Compound	Case	Functional	Remark	Ground-state IAO charge of O [e]
La-doped HfO2/SiO2 on Si(001)	O atom (bonded to 1 Si at 1.61 Å and 2 Hf at 2.10 to 2.55 Å; 1.0 Å into the amorphous HfO2 from the SiO2/HfO2 interface nearest the channel's upper face) in a stack	DFT-HSE06	one small model of the interface	-0.89